DFT results

compound	symmetry	theory	⟨V_Bader⟩(Ba) [Å^3]	⟨V_Bader⟩(Co) [Å^3]	⟨V_Bader⟩(Sn) [Å^3]
BaCo4Sn6	I-42m	r2SCAN	23.4	14.3	23.1